First-principles data

clean TiN(100) slab versus an a-Si3N4 slab with mixed termination (4.3 NH2 + 4.3 NH per nm²), initial uptake of (1-ethyl-1,4-cyclohexadiene)(ethylbenzene)ruthenium after the inhibitor butanal (100 Pa; a layer with a one-molecule gap in each cell wherever it stays), under 10 Pa of precursor
functional: transition-state theory on r²SCAN+rVV10 (no better than guessing on published processes)
remark: this method missed its lab check on sticking probabilities; first steps on ideal surfaces, not a film's selectivity; one patch of a glass that a learned potential made; the slab has a lower form; this approach missed its lab check on selectivity; uptake on Si3N4 is rough; uptake on TiN(100) is rough
log₁₀(r(TiN(100))/r(Si3N4)), T = 250 °C: -11.3
log₁₀(r(TiN(100))/r(Si3N4)), T = 350 °C: -10.0